| Crystal | Symmetry | Method | Nearest-neighbour Ni–Ge distance [Å] | Nearest-neighbour Ni–Ni distance [Å] |
|---|---|---|---|---|
| Ni25Ge9 | No. 147 | r²SCAN | 2.32 | 2.43 |